Calculated properties

- Be₂Bi₂O₅ (#15): HSE06 computed E_gap 3.50 eV
- BePb₂O₃ (#155): r2SCAN+rVV10 heat of formation -1.73 eV atom⁻¹
- K2NiF4-type NiLa₂O₄, element: Ni: r2SCAN+U+V (U and V by linear response) largest magnetic moment on any atom calculated with r2SCAN+U+V 1.69 μ_B
- Ru₂ErGe₂ (#139): PBE density ρ 9.62 g/cm3, formation energy with respect to competing phases -42 meV per atom, total DOS at the Fermi energy 0.54 per eV per atom